Calculated properties

Task: estimate the r2SCAN meta-GGA result for BaMg2Ga4Al (R-3m).
Answer: imaginary part of the interband dielectric function at 3 eV 12 and imaginary part of the interband dielectric function at 5 eV 2.9

Q: What does r2SCAN meta-GGA give for ZrSc2N2 (R-3m)?
A: The imaginary part of the interband dielectric function at 3 eV is 6.1 and the imaginary part of the interband dielectric function at 5 eV is 5.0.

Task: estimate the r2SCAN meta-GGA result for AlIrRhFe (F-43m).
Answer: imaginary part of the interband dielectric function at 0.5 eV 20, imaginary part of the interband dielectric function at 0.75 eV 16, imaginary part of the interband dielectric function at 1 eV 14, imaginary part of the interband dielectric function at 1.25 eV 14, imaginary part of the interband dielectric function at 1.5 eV 15 and imaginary part of the interband dielectric function at 2 eV 27

Q: What does r2SCAN meta-GGA give for Ag3Zr4 (I4/mmm)?
A: The imaginary part of the interband dielectric function at 3 eV is 14 and the imaginary part of the interband dielectric function at 5 eV is 6.4.

Task: estimate the r2SCAN meta-GGA result for ZnCu2Y2 (Immm).
Answer: imaginary part of the interband dielectric function at 0.5 eV 73, imaginary part of the interband dielectric function at 0.75 eV 64, imaginary part of the interband dielectric function at 1 eV 47, imaginary part of the interband dielectric function at 1.25 eV 33, imaginary part of the interband dielectric function at 1.5 eV 22 and imaginary part of the interband dielectric function at 2 eV 12

Task: estimate the r2SCAN+rVV10 result for La3SeS2 (Immm).
Answer: imaginary part of the interband dielectric function at 0.5 eV 15, imaginary part of the interband dielectric function at 0.75 eV 6.6, imaginary part of the interband dielectric function at 1 eV 3.5, imaginary part of the interband dielectric function at 1.25 eV 2.2, imaginary part of the interband dielectric function at 1.5 eV 2.0 and imaginary part of the interband dielectric function at 2 eV 1.7

Q: What does r2SCAN meta-GGA give for ZnNi6Zr2 (C2/m)?
A: The imaginary part of the interband dielectric function at 3 eV is 17 and the imaginary part of the interband dielectric function at 5 eV is 8.1.

Q: What does r2SCAN meta-GGA give for Al4PdIr3 (P4/mmm)?
A: The imaginary part of the interband dielectric function at 3 eV is 10 and the imaginary part of the interband dielectric function at 5 eV is 6.4.

Task: estimate the r2SCAN meta-GGA result for ZnCo4Ti (F-43m).
Answer: imaginary part of the interband dielectric function at 0.5 eV 95, imaginary part of the interband dielectric function at 0.75 eV 77, imaginary part of the interband dielectric function at 1 eV 45, imaginary part of the interband dielectric function at 1.25 eV 40, imaginary part of the interband dielectric function at 1.5 eV 33 and imaginary part of the interband dielectric function at 2 eV 25

Task: estimate the r2SCAN meta-GGA result for InTi4C2S (P-6m2).
Answer: imaginary part of the interband dielectric function at 3 eV 12 and imaginary part of the interband dielectric function at 5 eV 11

Q: What does r2SCAN meta-GGA give for InPt4Sc2Si (Amm2)?
A: The imaginary part of the interband dielectric function at 3 eV is 14 and the imaginary part of the interband dielectric function at 5 eV is 11.

Q: What does r2SCAN meta-GGA give for In7AgSr2 (P-4m2)?
A: The imaginary part of the interband dielectric function at 3 eV is 14 and the imaginary part of the interband dielectric function at 5 eV is 3.7.

Task: estimate the r2SCAN meta-GGA result for AlPd2Mg (P4/mmm).
Answer: imaginary part of the interband dielectric function at 3 eV 6.3 and imaginary part of the interband dielectric function at 5 eV 5.2

Task: estimate the r2SCAN meta-GGA result for L21 InTiAu2.
Answer: imaginary part of the interband dielectric function at 3 eV 15 and imaginary part of the interband dielectric function at 5 eV 10

Q: What does r2SCAN meta-GGA give for ZnPd6Zr (P4/mmm)?
A: The imaginary part of the interband dielectric function at 3 eV is 21 and the imaginary part of the interband dielectric function at 5 eV is 6.5.

Task: estimate the r2SCAN meta-GGA result for Sr2CaSiO (P4/mmm).
Answer: imaginary part of the interband dielectric function at 0.5 eV 6.7, imaginary part of the interband dielectric function at 0.75 eV 6.7, imaginary part of the interband dielectric function at 1 eV 6.9, imaginary part of the interband dielectric function at 1.25 eV 7.3, imaginary part of the interband dielectric function at 1.5 eV 7.6 and imaginary part of the interband dielectric function at 2 eV 8.5

Task: estimate the r2SCAN meta-GGA result for InZnMg2Ba (I4mm).
Answer: imaginary part of the interband dielectric function at 3 eV 8.5 and imaginary part of the interband dielectric function at 5 eV 3.4

Task: estimate the r2SCAN meta-GGA result for Zn9Cu2Ni (P-1).
Answer: imaginary part of the interband dielectric function at 0.5 eV 46, imaginary part of the interband dielectric function at 0.75 eV 18, imaginary part of the interband dielectric function at 1 eV 13, imaginary part of the interband dielectric function at 1.25 eV 15, imaginary part of the interband dielectric function at 1.5 eV 25 and imaginary part of the interband dielectric function at 2 eV 24

Task: estimate the r2SCAN meta-GGA result for Ga2PdMg2 (C2/m).
Answer: imaginary part of the interband dielectric function at 3 eV 12 and imaginary part of the interband dielectric function at 5 eV 3.8

Q: What does r2SCAN+rVV10 give for PtAuInTe3 (Cmcm)?
A: The imaginary part of the interband dielectric function at 3 eV is 14 and the imaginary part of the interband dielectric function at 5 eV is 5.4.

Task: estimate the r2SCAN meta-GGA result for Rh6Hf5Mg (Immm).
Answer: imaginary part of the interband dielectric function at 0.5 eV 79, imaginary part of the interband dielectric function at 0.75 eV 34, imaginary part of the interband dielectric function at 1 eV 20, imaginary part of the interband dielectric function at 1.25 eV 15, imaginary part of the interband dielectric function at 1.5 eV 14 and imaginary part of the interband dielectric function at 2 eV 10

Q: What does r2SCAN meta-GGA give for ZnPd6Sc5 (Immm)?
A: The imaginary part of the interband dielectric function at 0.5 eV is 106, the imaginary part of the interband dielectric function at 0.75 eV is 38, the imaginary part of the interband dielectric function at 1 eV is 18, the imaginary part of the interband dielectric function at 1.25 eV is 9.5, the imaginary part of the interband dielectric function at 1.5 eV is 6.5 and the imaginary part of the interband dielectric function at 2 eV is 5.1.

Task: estimate the r2SCAN meta-GGA result for Zn5Cu6 (Immm).
Answer: imaginary part of the interband dielectric function at 3 eV 11 and imaginary part of the interband dielectric function at 5 eV 4.9

Task: estimate the r2SCAN meta-GGA result for Pd6NbMg (P4/mmm).
Answer: imaginary part of the interband dielectric function at 0.5 eV 14, imaginary part of the interband dielectric function at 0.75 eV 17, imaginary part of the interband dielectric function at 1 eV 38, imaginary part of the interband dielectric function at 1.25 eV 37, imaginary part of the interband dielectric function at 1.5 eV 41 and imaginary part of the interband dielectric function at 2 eV 38